Calculated properties

Calculations on O-site F (F_O) in tetragonal Rb₂HgO₂ in I4/mmm (1 in 18) with GGA-PBEsol yield a calculated occupied-unoccupied gap of 0.712 eV.
Calculations on the (010) surface of YScFe2CGe2 in Cm (3.9 Å film) with GGA-PBEsol yield a work function φ of 4.2 eV.
Calculations on a 2D sheet of monoclinic SbSeO in C2 (4 layers) with rev-vdW-DF2 yield an ionisation energy of 5.1 eV.
Calculations on Sn-site Cd (Cd_Sn) in hexagonal Zr₅Sn₃ in P6₃/mcm (1 in 12) with HISS yield a DOS near E_F (about ±0.4 eV) of 0.418 states/eV per atom.
With GGA-PBEsol, we obtain for a neutral Ti vacancy (V_Ti) (next to 6 Al, 2 Cu and 4 Ti) in orthorhombic Ti₆CuAl₅ in Cmmm (36-atom cell) a DOS near E_F (about ±0.4 eV) of 0.928 states/eV per atom.
Calculations on a neutral Cu vacancy in NiCuAl in I4mm (27-atom cell) with GGA-PBEsol yield a DOS near E_F (about ±0.4 eV) of 0.474 states/eV per atom.
Calculations on C-site Cl (Cl_C) in rhombohedral Ti₃AlC in R-3m (1 in 7) with GGA-PBEsol yield a DOS near E_F (about ±0.4 eV) of 0.836 states/eV per atom.
With PET-OMat-S (machine-learned potential), we obtain for Hf5Fe4Cu in P4/mmm an elastic constant C44 of 59.56 GPa, a Poisson's ratio from the Hill-averaged bulk and shear moduli of 0.304, a polycrystalline P-wave velocity of 4.414 km/s, a transverse sound velocity v_t of the polycrystalline aggregate of 2.342 km/s and a Debye temperature from elastic constants of 311.1 K.
Calculations on tetragonal Ru₂Co₂CuAl₅ in P4/mmm with r2SCAN+rVV10 (remark: doubtful) yield a DOS near E_F (about ±0.2 eV) of 0.316 states/eV per atom.
With r²SCAN, we obtain for orthorhombic Sr₂BeP₂ in Cmc2₁ a V/N of 25 Å3/atom.
With r2SCAN+rVV10, we obtain for a neutral Se vacancy (V_Se) (next to 2 Al and 1 As) in monoclinic AlAsSe₃ in C2/m (30-atom cell, from the pure elements) a ΔE_f of 2.1 eV.
With HSE, we obtain for the tetragonal La₄Zn₂O(001) surface in I4/mmm (14.6 Å film) a work function φ of 2.1 eV.